First-principles data

WC predicts that CrIn (Fd$\bar{3}$m, #227) has a cell volume per atom of 17.6 Å³ per atom.
DFT (r2SCAN) predicts that Tl$_2$PbBr$_4$ (C2/m, #12) (-1.2% uniaxial strain parallel to [100]) has a hole effective mass m$_h$* harmonically averaged over directions of 0.463 m_0.